trigonal ordered Hf1.5Zr1.5O (P321); PBE; average DOS within approximately ±0.4 eV of the Fermi level: 0.607 states/eV per atom
In2CS (R3m); LDA (remark: doubtful: it includes the strain energy of another functional's geometry); formation energy: 0.24 eV per atom
theta-Al2O3 (1 0 0) (C2/m), 17.2-Å-thick slab; PBEsol; mean NN distance: 1.790 Å; slab thickness between the outermost nuclei: 15.35 Å; shortest interatomic distance: 1.752 Å
ordered Al0.25Ga0.75Te, 2D slab; PBEsol; ionization potential (IP): 4.98 eV